Simulation summary

Calculations on Ni3P [I-4] with PBE yield a density of states within about 0.4 eV of the Fermi energy of 0.650 states/eV per atom.
With LDA, we obtain for Nb5TaN6 [P-62m] (biaxial ε_∥ = +1.6%, (0001) plane) a density of states within about 0.4 eV of the Fermi energy of 0.233 states/eV per atom, an elastic strain energy of 11.80 meV per atom and an average in-plane normal stress (+ tensile, − compressive) of 11.25 GPa.
Calculations on Nb5ZrN6 [Cmmm] (at p = 6 GPa) with optB88-vdW yield a density of states within about 0.4 eV of the Fermi energy of 0.440 states/eV per atom.
Calculations on EuSi3 [P4/mmm] with optB88-vdW+U yield a density of states within about 0.4 eV of the Fermi energy of 0.378 states/eV per atom and a highest spin magnetic moment among all atomic sites of 6.596 μ_B.